Computed values

r2SCAN-L gives an IrTi(0 1 0) slab (space group Cmcm, orthorhombic) (12.2 Å thick layer) a D(E) averaged from about 0.4 eV below to about 0.4 eV above EF of 0.976 states/eV per atom.
HSE06 hybrid DFT gives a neutral Ti-on-Cu antisite in Ti2Rh3Cu (space group P-3m1) (36-atom cell, from the pure elements) (remark: doubtful: it includes the strain energy of another functional's geometry) a defect formation energy of -0.57 eV.
HISS gives a Ga2O7V2(1 1 0) slab (space group C2/m, monoclinic) (14.6 Å thick layer) a highest spin moment of any atom of 1.484 Bohr magnetons.
MS-B86bl predicts that a Ta dopant on a Ca site (Ta_Ca) in Ba2CaO6Ru (space group Fm-3m, cubic) (sublattice concentration 1/4) (remark: not the ground state; doubtful: the run may have ended in a false, metastable or unconverged electronic or spin state) has a D(E) averaged from about 0.4 eV below to about 0.4 eV above EF of 0.282 states/eV per atom, a spin polarisation near the Fermi level of 8.11 %, a total spin moment ms of the cell of 8.722 Bohr magnetons and a highest spin moment of any atom of 1.792 Bohr magnetons.
DFT (PBEsol) gives a Nb dopant on a Hf site (Nb_Hf) in Hf2NiTi (space group P4/mmm, tetragonal) (sublattice concentration 1/16) a D(E) averaged from about 0.4 eV below to about 0.4 eV above EF of 1.034 states/eV per atom.
MS1 predicts that a (11-20) thin film of InNTi2 (roughly 9 angstroms thick, using the ordered phase's crystallographic axes, outermost indium atoms replaced by thallium) has a WF of 3.60 eV.
DFT (PBEsol) gives a CrKS2(10-10) slab (space group P-3m1, trigonal) (9.3 Å thick layer) a highest spin moment of any atom of 2.730 Bohr magnetons.
DFT (PBEsol) predicts that a Si4Ta3Zr2(0 1 0) slab (space group P21/c, monoclinic) (6.8 Å thick layer) has a WF of 3.71 eV.
HSE06 hybrid DFT predicts that neutral Sc on the Ni site (Sc_Ni) (11-fold site) in Ni4Sc3Y (space group R-3m, rhombohedral) (32-atom cell, chemical potentials of the pure elements) (remark: doubtful: it includes the strain energy of another functional's geometry) has a defect formation energy of 2.26 eV.
DFT-LDA predicts that a C3V4(11-20) slab (space group R-3m, rhombohedral) (5.8 Å thick layer) has a D(E) averaged from about 0.2 eV below to about 0.2 eV above EF of 0.761 states/eV per atom.
HSE06 hybrid DFT predicts that Hg3S3SeTe2Zn3 (space group Cm, monoclinic) has a volume per atom of 26.4 A^3/atom.
DFT (PBEsol) gives a neutral vacant Zn site (Va_Zn) (next to 1 Se and 3 Te) in SSe2Te2Zn5 (space group Cm, monoclinic) (30-atom cell, chemical potentials of the pure elements) a defect formation energy of 2.28 eV.
BEEF-vdW predicts that an In dopant on a Mg site (In_Mg) in Ge4Ir3La2Mg (space group P-4m2, tetragonal) (sublattice concentration 1/4) has a D(E) averaged from about 0.4 eV below to about 0.4 eV above EF of 0.605 states/eV per atom.
rMS-RPBEl gives a Pt dopant on an In site (Pt_In) in B1 InP (sublattice concentration 1/16) (remark: doubtful: it includes the strain energy of another functional's geometry) a substitution energy E_sub of -1.02 eV.
optB88-vdW gives a neutral vacant Sb site (Va_Sb) (next to 4 Ag and 2 Sn) in AgSb5Sn4 (space group I4/mmm, tetragonal) (50-atom cell, chemical potentials of the pure elements) (remark: doubtful: it includes the strain energy of another functional's geometry) a defect formation energy of 0.33 eV.
DFT (PBEsol) gives a sheet of Zr3S5Te a VBM depth below vacuum of 5.84 eV.
SCAN gives the (100) surface of AlSiP3 (space group Pnma) (11.7 Å film) (remark: doubtful: the cells may differ in a second way, such as a distortion that only some of them made, so their differences needn't come from the stated change) a VBM depth below vacuum of 5.37 eV.
r2SCAN meta-GGA gives a vanadium dopant on a Pt site in damiaoite (In2Pt) (sublattice concentration 1/8) a D(E) averaged from about 0.4 eV below to about 0.4 eV above EF of 0.418 states/eV per atom, a spin polarisation near the Fermi level of -0.28 %, a total spin moment ms of the cell of 2.802 Bohr magnetons and a highest spin moment of any atom of 2.643 Bohr magnetons.
HSE06 hybrid DFT gives an Ag2Cu5(11-20) slab (space group R-3m, rhombohedral) (4.0 Å thick layer) a theoretical energy band gap of 0.00 eV.
DFT (PBEsol) predicts that a BaSiTe3(0 1 0) slab (space group P-1, triclinic) (7.7 Å thick layer) has a surface energy of 0.24 J/m2.
DFT (PBEsol) gives a L12 Pd3Y(1 1 1) slab (space group Pm-3m, cubic) (11.7 Å thick layer) a WF of 4.20 eV.
SevenNet-0 (machine-learned potential) gives a MgNi5P2(0 1 0) slab (space group Immm, orthorhombic) (9.6 Å thick layer) a surface energy of 1.49 J/m2.
PET-MAD-S 1.6+D3(BJ) (machine-learned potential) predicts that AuInTe2 (space group P21, monoclinic) has an isotropic shear modulus μ (Hill approximation) of 13.56 GPa, a Young's modulus E in the Hill approximation of 36.64 GPa, a polycrystalline Poisson's ratio ν (Hill average) of 0.351, a longitudinal wave speed cL in a polycrystal of 2.691 km s⁻¹, a speed of sound (shear waves, polycrystal) of 1.289 km s⁻¹ and a Debye temperature from elastic constants of 140.7 K.
OFR2 gives Al4HfNi2Y (space group Amm2, orthorhombic) a theoretical energy band gap of 0.00 eV.